Simulation summary

Q: What does GGA-PBEsol give for polar orthorhombic (Pca21) HfO2 with Gd on 12.5% of the cation sites and Ta on 12.5% of the cation sites (stress-free, one quasi-random Hf24Gd4Ta4O64 cell) (remark: not checked against measurements)?
A: The lattice constant a is 5.252 Å, the lattice constant b is 5.052 Å and the lattice constant c is 5.075 Å.